r2SCAN meta-GGA gives monoclinic Mg3HgAs16 in No. 5 a formation enthalpy of -0.2 eV per atom.
r2SCAN meta-GGA gives Rb14Cu30Au15 in P4/mmm a formation enthalpy of -0.1 eV per atom.
HSE06 hybrid DFT gives CuGaGeSiP4 in I-4 a formation enthalpy of -0.3 eV per atom.
r2SCAN meta-GGA gives monoclinic Cs2In2As3 in No. 12 a formation enthalpy of -0.5 eV per atom.
r2SCAN meta-GGA predicts that Ti4AlC3 in P63/mmc has a formation enthalpy of -0.9 eV per atom.
r2SCAN+rVV10 predicts that rhombohedral Ba4PtTe in No. 166 has a formation enthalpy of -1.0 eV per atom.
r2SCAN meta-GGA gives hexagonal CuBe in No. 194 a formation enthalpy of -0.1 eV per atom.
r2SCAN meta-GGA predicts that orthorhombic SnWO4 in No. 52 has a formation enthalpy of -2.0 eV per atom. As measured, SnWO4 (phase not stated) has a formation enthalpy of -1163 kJ/mol (298 K).